Simulation summary

With r²SCAN+rVV10, we obtain for a free-standing (101) slab of polar orthorhombic (Pca21) ZrO2 with 8 cation layers (polar axis c, with 4 H2O taken up on each face and 1 × (H⁺ taken off on the positive face and H⁺ added on the negative face) per 37 Å² cell) (remark: not checked against measurements) an interlayer spacing between cation layers 7 and 8 (numbered from the positively polarized surface) of 1.811 Å.
With r²SCAN+rVV10, we obtain for a freestanding MgO thin film with (210) surfaces and 19 cation layers derived from the Fm-3m rocksalt structure (bare) (remark: not checked against measurements) a separation of cation layers 7 and 8 (layer 1 outermost, mean of the two faces) of 0.937 Å, a separation of cation layers 8 and 9 (layer 1 outermost, mean of the two faces) of 0.934 Å and a separation of cation layers 9 and 10 (layer 1 outermost, mean of the two faces) of 0.937 Å.
With r²SCAN+rVV10, we obtain for a free-standing (001) slab of polar orthorhombic (Pca21) Hf0.5Zr0.5O2 with 8 cation layers (polar axis c, Hf and Zr in alternate planes, with 2 × (O replaced by 2 F) on each face per 26 Å² cell, faces named by its polarization as cut) (remark: not checked against measurements; the film left that phase as it relaxed, and what it became depends on the search) an interlayer spacing between cation layers 7 and 8 (numbered from the positively polarized surface) of 2.820 Å.
With r²SCAN+rVV10, we obtain for a free-standing (001) slab of polar orthorhombic (Pca21) HfO2 with 8 cation layers (polar axis c, with 2 H2O taken up on each face and 1 × (H⁺ taken off on the positive face and H⁺ added on the negative face) per 26 Å² cell) (remark: not checked against measurements) an interlayer spacing between cation layers 7 and 8 (numbered from the positively polarized surface) of 2.505 Å.
Calculations on free-standing wz-AlN(0001) (bulk space group P6_3mc, thickness of 10 cation layers) (2×2 cell, with 3 × (F⁻ added on the positive face and H⁺ added on the negative face) per 33 Å² cell) with r²SCAN+rVV10 (remark: not checked against measurements) yield an interlayer spacing between cation layers 7 and 8 (numbered from the positively polarized surface) of 2.494 Å, an interlayer spacing between cation layers 8 and 9 (numbered from the positively polarized surface) of 2.494 Å and an interlayer spacing between cation layers 9 and 10 (numbered from the positively polarized surface) of 2.498 Å.